{"compound": "BaCu", "space_group": "P63/mmc", "method": "hybrid DFT (HSE06)", "density of states within about 0.4 eV of the Fermi level [states/eV per atom]": 0.624}
{"compound": "W₃MoNb₆", "space_group": "Amm2", "method": "SG4", "density of states within about 0.4 eV of the Fermi level [states/eV per atom]": 0.864, "energy of mixing from Nb3Mo2 and Nb3W2 in the I4/mmm structure [meV/atom]": 0.506}